Computed values

* monoclinic AsSe2 [C2/m]: rev-vdW-DF2 directionally averaged hole effective mass (harmonic mean) 0.146 mₑ
* monoclinic Pd6Ag5Sn [P2/m], neutral silver-on-palladium antisite (next to 6 Ag, 4 Pd and 2 Sn), 24-site supercell: hybrid DFT (HSE06) density of states within about 0.4 eV of the Fermi energy 0.210 states/eV per atom
* orthorhombic Ca5InSi2 [Fmmm], neutral silicon self-interstitial, supercell size: 32 atoms, reference: pure elements: r2SCAN+SOC (remark: doubtful: it includes the strain energy of another functional's geometry) E_f 0.50 eV
* AuIn8Bi2, (100) film, roughly 8 angstroms thick, using the ordered phase's crystallographic axes, outermost indium atoms replaced by gallium: DFT (PBEsol) density of states within about 0.2 eV of the Fermi energy 0.513 states/eV per atom